YSc2InN4 in Pmmm, +2.25% biaxial strain in the (010) plane, other dimensions held; r2SCAN meta-GGA; E(ε) − E(0) 16.54 meV/atom; mean biaxial stress (tension positive) 9.142 GPa